C2 Ge1 Si5(010) slab (space group Cm, monoclinic), 14.2 Å thick layer
functional: PET-OMat-S (machine-learned potential)
γ_surf: 1.0 J/m²

I1 P1 Zn2(11-20) slab (space group P3m1, trigonal), 6.0 Å thick layer
functional: PBE0@PBE
electron affinity (EA): 2.9 eV

In2AlPSb2 (space group Cm)
functional: LDA
calculated direct band gap: 0.189 eV

orthorhombic calcium chloride (space group Pnnm, orthorhombic), point defect S(Cl), 6.25% S doping
functional: PBEsol
lattice constant a: 6.172 angstrom
b: 6.438 angstrom
unit-cell parameter c: 4.126 angstrom
⟨d⟩ from the doped site to its 3 NNs: 2.779 angstrom
change in average atomic volume: -0.182 %

orthorhombic SrSnO3 (space group Pnma)
functional: PBE+D3
calculated bandgap: 1.6 eV
measured: optical gap = 3.88 eV (298 K, direct allowed transition, undoped, UV-visible absorption)

Bi2O2S (space group I4/mmm), (101) surface, 7.3 Å film
functional: PBEsol
ionization energy: 4.9 eV

tungsten phosphide (WP) (space group P-6m2, hexagonal), (11-20) slab, 9.6 Å thick layer
functional: PBEsol
density of states N(E) averaged over approximately E_F ± 0.2 eV: 0.721 states/eV per atom

W3Mo2 (space group C2/m), (110) surface, 8.4 Å film
functional: PBEsol
calculated bandgap: 0.0 eV

Br2 Cs2 I4 Pb1 Sn1 (space group Pmmm, orthorhombic)
functional: revPBE+D3(BJ)
reciprocal of the direction-averaged inverse hole effective mass: 0.066 mₑ

N5 Ti4 Zr1 (space group I4/m, tetragonal)
functional: PBE
density of states N(E) averaged over approximately E_F ± 0.2 eV: 0.434 states/eV per atom

TiVMo6N8 (space group P-3m1)
functional: WC
density of states N(E) averaged over approximately E_F ± 0.4 eV: 0.467 states/eV per atom

Nb3 Ta1(110) slab (space group Fm-3m, cubic), 4.7 Å thick layer
functional: PBE
density of states N(E) averaged over approximately E_F ± 0.2 eV: 1.368 states/eV per atom

ZnTe (space group F-43m), (110) surface, 8.7 Å film
functional: PBEsol
remark: doubtful: it includes the strain energy of another functional's geometry
γ_surf: 0.4 J/m²
measured: surface energy = 0.56 J/m² ((110) face, fracture energy, fracture experiments)

C1 Nb1 V1(010) slab (space group P21/m, monoclinic), 6.0 Å thick layer
functional: PBEsol
mean NN distance: 2.013 angstrom
vertical distance between the film's topmost and bottommost nuclei: 4.475 angstrom
minimum nearest-neighbour distance: 1.965 angstrom

thallium gallium diselenide (TlGaSe2) (space group I4/mcm, tetragonal), (100) slab, 15.6 Å thick layer
functional: PBEsol
calculated bandgap: 0.4 eV
measured: bulk TlGaSe2 (C2/c): band gap = 1.93 eV

Ta2NbN3 (space group P-6)
functional: LAK
density of states N(E) averaged over approximately E_F ± 0.4 eV: 0.100 states/eV per atom

Mg4 O5 Zn1(100) slab (space group C2/m, monoclinic), 8.6 Å thick layer
functional: PBEsol
γ_surf: 3.1 J/m²

Al1 Ga3 O6 (space group R3, rhombohedral), neutral point defect V(Al), 40 atoms per supercell
functional: PBEsol
total spin magnetic moment of the cell: 2.999 μB
largest on-site spin moment: 0.324 μB

HfZrO4 (space group Pmmn), (100) surface, 3.6 Å film
functional: PBE
electron affinity (EA): 2.6 eV

S3 Se3 Sn2 V1 (space group Cm, monoclinic)
functional: PBE+D3(BJ)
average interlayer distance d: 5.664 angstrom

Zn3S2Se (space group Imm2), (100) surface, 7.6 Å film
functional: PBEsol
remark: doubtful: it includes the strain energy of another functional's geometry
γ_surf: 0.5 J/m²

Al2GeSiO7 (space group Cm), (010) surface, 11.8 Å film
functional: MACE-MPA-0+D3(BJ) (machine-learned potential)
γ_surf: 1.9 J/m²

Cs1 F2 Na1 (space group R-3m, rhombohedral)
functional: vdW-DF-cx
remark: doubtful: it includes the strain energy of another functional's geometry
heat of formation: -2.7 eV atom⁻¹

Mg3 N8 Si4 Zn1 (space group P1, triclinic), neutral point defect V(N) (site 4 of 8), supercell size: 32 atoms, reference: pure elements
functional: MACE-MPA-0+D3(BJ) (machine-learned potential)
E_form: 4.9 eV

Lu1 O6 Sc1 Y2 (space group R3, rhombohedral)
functional: PBEsol
remark: doubtful
reciprocal of the direction-averaged inverse hole effective mass: 1.343 mₑ

Co3Pt (space group Pm-3m), (111) surface, 4.2 Å film
functional: SevenNet-0 (machine-learned potential)
γ_surf: 1.5 J/m²

ditantalum nitride (Ta2N) (space group P-3m1, trigonal)
functional: PBEsol
density of states N(E) averaged over approximately E_F ± 0.2 eV: 0.387 states/eV per atom
average electron speed at the Fermi level: 6.509 10⁵ m/s

Nb1 S1 Se1 (space group R3m, rhombohedral), freestanding sheet, thickness of 3 layers
functional: LDA
remark: doubtful
vacuum work function: 5.9 eV

InGaSe2 (space group Pm), sheet, 1 layer
functional: HSE06@PBE
electron affinity (EA): 3.9 eV

Mo1 Si4 W1(100) slab (space group Cmmm, orthorhombic), 9.1 Å thick layer
functional: PET-OMAD-S (machine-learned potential)
γ_surf: 2.2 J/m²

S1 Te1 Zn2(11-20) slab (space group R3m, rhombohedral), 4.0 Å thick layer
functional: HSE06@PBE
calculated direct band gap: 3.604 eV

Ba1 O6 Pb1 Sn1 Zr1 (space group Pmm2, orthorhombic)
functional: PBE
remark: doubtful: it includes the strain energy of another functional's geometry
heat of formation: -2.3 eV atom⁻¹